compound  system  method  remark  Bader charge of the reacting Si atom at the transition state [e]  Bader charge of the reacting O atom at the transition state [e]  Bader charge of the reacting N atom at the transition state [e]  Bader charge of the reacting H atom at the transition state [e]
amorphous SiO₂ with 4.1 OH/nm²  reaction pyrrole → NC4H4* + H* (by N-H scission, opening one of the surface's Si-O bonds), 1.45 nm² cell  r2SCAN+rVV10  one patch of a glass that a learned potential made; the slab has a lower form  3.32  -1.57  -1.48  0.60